Computed values

Q: What does DFT (r2SCAN) give for Al4PAs2Sb [I-42m, No. 121] (+3% uniaxial deformation along [100])?
A: The lowest optical phonon at the zone centre (negative if imaginary) is 98.27 cm⁻¹, the mean lattice thermal conductivity at 300 K is 39.03 W/(m K), the lattice thermal conductivity across the c axis at 300 K is 40.08 W/(m K), the lattice thermal conductivity along the c axis at 300 K is 36.92 W/(m K) and the mean lattice thermal conductivity at 300 K with a single isotope of each element is 39.58 W/(m K).